DFT results

According to rMS-RPBEl, a (110) film of SrCa4Mg (about 8 Å thick (on the ordered crystal's own axes), with Ba for the outermost Ca) has a density of electronic states g(E) within roughly 0.2 eV on either side of the Fermi level of 1.381 states/eV per atom.
According to mBEEF, the (110) facet of tetragonal AgRuTi4 (P4/mmm) (6.4 Å film) has a density of electronic states g(E) within roughly 0.2 eV on either side of the Fermi level of 1.265 states/eV per atom.
According to DFT (r2SCAN), the (110) surface of Ta8Ru (I4/mmm) (13.8 Å film) has a density of electronic states g(E) within roughly 0.2 eV on either side of the Fermi level of 0.943 states/eV per atom.
According to r2SCAN+D3(BJ)-ATM, the (101) facet of tetragonal CuAu (I4_1/amd) (10.3 Å film) has a density of electronic states g(E) within roughly 0.2 eV on either side of the Fermi level of 0.293 states/eV per atom.
According to DFT (r2SCAN), the (010) facet of orthorhombic ordered Zr0.4Ti0.6N (Immm) (6.6 Å film) (remark: doubtful) has a density of electronic states g(E) within roughly 0.2 eV on either side of the Fermi level of 0.458 states/eV per atom.
According to DFT (LDA), the (001) surface of Sc2CrC2 (C2/m) (22.0 Å film) has a density of electronic states g(E) within roughly 0.2 eV on either side of the Fermi level of 0.646 states/eV per atom.
According to hybrid DFT (HSE06), the (10-11) facet of trigonal Au3Sb2 (P-3m1) (9.5 Å film) has a density of electronic states g(E) within roughly 0.2 eV on either side of the Fermi level of 0.363 states/eV per atom.
According to DFT (PBEsol), a (0001)-oriented slab of AlCo2Ge2 (about 9 Å thick (on the ordered crystal's own axes), with Sn for the outermost Ge) has a density of electronic states g(E) within roughly 0.2 eV on either side of the Fermi level of 0.676 states/eV per atom.